Simulation summary

According to GLLB-SC, ordered MoS₀.₂₅Se₀.₂₅Te₁.₅ in Pm (-1% uniaxial deformation along [010]) has a calculated energy band gap of 0.69 eV. At the LDA level, C15 CaPt₂ shows a DOS near EF (about ±0.2 eV) of 0.712 states/eV per atom. At the PET-OMat-S (machine-learned potential) level, MgTe in P63mc (+3% uniaxial strain along [11-20]) shows a strain-induced change in total energy of 2.857 meV atom⁻¹ and a longitudinal stress in uniaxial tension (+) or compression (−) of 0.943 GPa. According to PBE+D3(BJ), demicheleite-(Br) (BiSBr) in Pnma (-4.5% (100) biaxial strain) has a static k value of 27.9. At the GGA-PBEsol level, tantalum titanium silicide (TaTiSi₂) in Pmmm (lattice fixed to that of ZrTiSi₂) shows a lowest q = 0 optical phonon frequency ν_opt (minus sign if imaginary) of 59.08 cm-1. At the GGA-PBE level, C14 NbFe₂ shows a DOS near EF (about ±0.4 eV) of 1.365 states/eV per atom, a spin polarisation of the electronic states near the Fermi level of -5.49 % and a largest atomic spin magnetic moment of 1.397 μB. According to AM05, an atomically thin sheet of ordered Hf₀.₅Ti₀.₅SeTe (remark: doubtful) has a work function of 4.90 eV. At the PW91 level, an atomically thin sheet of CdGeI₄ shows an IP of 5.86 eV. At the GGA-PBE level, ZrOS in P213 shows a directional harmonic mean hole mass ⟨1/mh*⟩⁻¹ of 0.655 m0. At the rev-vdW-DF2 level, Mo₃ReS₄Te₄ in Pm (+2.4% biaxial strain in (001), no Poisson relaxation) shows a DOS near EF (about ±0.4 eV) of 0.400 states/eV per atom, a strain-induced change in total energy of 14.97 meV atom⁻¹ and an average in-plane stress (tensile positive) of 4.559 GPa. At the PBE+D3(BJ) level, an atomically thin sheet of AsSbSTe₂ (biaxial in-plane strain ε = +1.5%) (remark: doubtful: the k-points may have missed a band edge, or a crossing of bands) shows an E_vac − E_CBM of 5.19 eV. At the r²SCAN level, antifluorite Li₂Te in Fm3̄m shows an average electron effective mass of 0.35 m0. According to r²SCAN, intermetallic MnFePtNi in P3m1 has a DOS near EF (about ±0.2 eV) of 0.479 states/eV per atom, an average vF of 4.914 10⁵ m/s, a spin polarisation of the electronic states near the Fermi level of -31.78 % and a largest atomic spin magnetic moment of 3.343 μB. At the GGA-PBE level, PbTiO3 in Amm2 (-0.75% biaxial strain in the (001) plane) shows a calculated energy band gap of 2.14 eV. According to GGA-PBE, indium aluminum antimonide (In₂AlSb₃) in I4̄m2 (remark: doubtful: the result may have an error that comes from the set-up or the analysis) has a polycrystalline P-wave velocity of 3.652 km/s, a polycrystalline transverse sound velocity of 2.030 km/s and an elastic-constant Debye temperature TD of 207.2 K. According to revTPSS, ordered Ta₀.₂Nb₀.₈N in P6̄m2 has a DOS near EF (about ±0.2 eV) of 0.092 states/eV per atom.